[AM05] L12 Ni3Pt (Pm-3m): mean density of states in a window of roughly ±0.2 eV centred on EF = 1.736 states/eV per atom, spin polarization near the Fermi level = -56.53 %, largest on-site spin moment = 0.603 μ_B